{"formula": "Ag2As2S3Te3", "sg": "No. 8", "xc": "GGA-PBE", "lattice constant a [Å]": 10.92, "cell parameter along the b axis [Å]": 8.268, "c-axis length [Å]": 8.480, "volumetric mass density [g cm⁻³]": 4.569, "average nearest-neighbour interatomic distance [Å]": 2.478, "conventional unit-cell parameter β [°]": 126.7}
{"formula": "InAl2PAs2", "sg": "I-4m2", "case": "(100) surface, 4.1 Å film", "xc": "revTPSS", "electron affinity (EA) [eV]": 3.67}
{"formula": "GeS", "case": "2D sheet", "xc": "SCAN", "electron affinity (EA) [eV]": 3.34}
{"formula": "Ti4NiPt3Si4", "sg": "No. 215", "xc": "GGA-PBE", "vt (polycrystal) [km s⁻¹]": 3.039, "Debye temperature ΘD from the average sound velocity [K]": 397.6}